the reaction CoCp(CO)2* → Co(CO)2* + (Cp)* on Si-terminated CoSi2(111) precovered with 2.7 N(CH3)2 per nm², 1.49 nm² cell | harmonic transition-state theory on r2SCAN+rVV10//rev-vdW-DF2 (remark: the same calculation in rev-vdW-DF2 missed its lab check on clean surfaces' barriers; a lower path may have been missed; the saddle is mainly another motion than the bond's breaking; may be too fast, as any rise to the separated fragments isn't counted; DFT didn't follow the whole path) | log10(k_1/s⁻¹), forward step, T = 200 °C: 3.4 | log10(k_1/s⁻¹), forward step, T = 300 °C: 5.3 | log10(k_1/s⁻¹), forward step, T = 400 °C: 6.6 | log10(s_r) at 300 °C, with s_r the reactive sticking coefficient without blocking by the layer: -0.7
*IrCl(CO)3 → *Ir(CO)3 + *Cl on CH3*-precovered Ir(111), 5.8 CH3* nm⁻², 1.03 nm² cell | harmonic transition-state theory on optB88-vdW//rev-vdW-DF2 (remark: the same calculation in rev-vdW-DF2 missed its lab check on clean surfaces' barriers; an adsorbed state may be short-lived; no saddle, as the path falls straight to the products; may be too fast, as any rise to the separated fragments isn't counted) | log10(k_1/s⁻¹), forward step, T = 200 °C: 11.5 | log10(k_1/s⁻¹), forward step, T = 300 °C: 11.7 | log10(k_1/s⁻¹), forward step, T = 400 °C: 11.9